Task: estimate the r2SCAN meta-GGA result for Sr2TcO4 [I4/mmm].
Answer: volume 14 Å³/atom